Simulation summary

Q: What does HSE06 hybrid DFT give for Na_In in cubic In₂O₃ (on the In site with 6 O neighbours at a mean 2.19 Å, net spin 1 μB at charge +1 and 0 μB at charge 0) (remark: the same atoms are lower as another defect; the host also self-traps holes; such energies were too low in their lab check)?
A: The vertical photoionization energy (hole release from charge +1) is 1.59 eV.